Simulation summary

Cu (Fm-3m), Al-Cl pair (Al on Cu's site and Cl on Cu's site), 108-site supercell, 4.46 Å apart, on lattice sites 4.37 Å apart, sharing 2 host neighbours by r2SCAN meta-GGA (remark: this method missed its lab check on indium's pairs in Cu and Ag) => binding energy (positive if they attract) -0.020 eV